DFT results

According to PBE+U, MnFe2O4 (Imma) has a formation energy of -1.77 eV/atom. In the lab, MnFe2O4 (cubic, Fd-3m) shows a formation enthalpy of -1228.8 kJ/mol (298 K).
At the r2SCAN meta-GGA level, LiLaTiO$_4$ (I$\bar{4}$) shows a formation energy of -3.22 eV/atom.
According to r²SCAN+U, SrMnTc$_2$O$_6$ (P4$_2$/nmc) has a formation energy of -2.18 eV/atom.
According to r2SCAN meta-GGA, Hf$_9$Re$_4$Si (P6$_3$/mmc) has a formation energy of -0.41 eV/atom.